GaSnSb in P-3m1, +1.5% uniaxial strain along [1-100] | DFT-HSE06 | volume per atom 31.6 Å³ per atom
N₅Ta₂VZr₂ in #187 | DFT-r2SCAN | ρ_calc 10.12 g/cm³ | nearest-neighbor distance averaged over all atoms 2.204 Å | lattice parameter a 2.973 Å | c 14.27 Å | average distance from the Zr site to its 6 nearest neighbors 2.292 Å
SrAuGe3 in I4mm | DFT (LDA) | enthalpy of formation -0.49 eV per atom
Ag₂GaSr in #166 | DFT-PBEsol | ρ_calc 6.538 g/cm³ | nearest-neighbor distance averaged over all atoms 2.799 Å | lattice parameter a 4.538 Å | c 15.94 Å | average distance from the Ag site to its 6 nearest neighbors 2.747 Å
GePd₂Si in #99 | mBEEF | enthalpy of formation -0.49 eV per atom
O₈Pb₃Ta₂ in #166, cell parameters taken from Ba₃Ta₂O₈ | DFT-HSE06 (remark: without LO-TO splitting) | ω_max(Γ) 910 1/cm
HfAs2O6F2 in P-3m1, on the lattice of HfP2O6F2 | RS-DDH | calculated band gap Eg 7.96 eV
Cd₂Mg₄Se₅Te in #1 | DFT-PBEsol | reciprocal of the direction-averaged inverse hole effective mass 0.401 m_e | Voigt–Reuss–Hill shear modulus 14.47 GPa | E_VRH 39.33 GPa | maximum phonon frequency at Γ (simulation cell) 291.5 1/cm | E_mix (ref. Mg₂CdTe₃ and Mg₂CdSe₃, both Cc) 9.392 meV/atom | Hill-averaged Poisson ratio 0.359